DFT results

rutile SnO2 in P42/mnm, N on O's site next to Sb on Sn's site, charge 0, Cs symmetry / RPBE at r2SCAN's lattice / N–Sb bond length at the defect 1.972 angstrom